Calculated properties

Task: estimate the r2SCAN + spin-orbit coupling result for CsMgMoCl6 in P312.
Answer: orbital moment μL of Cl for spins parallel to the c axis 0.002 Bohr magnetons and orbital magnetic moment of chlorine with spins along [1 −1 0] 0.002 Bohr magnetons

Q: What does r2SCAN + spin-orbit coupling give for hexagonal MnZr6Ge2 in P-62m, No. 189?
A: The orbital moment μL of Mn for spins parallel to the c axis is -0.006 Bohr magnetons and the m_orb(Mn) for M ∥ a is -0.007 Bohr magnetons.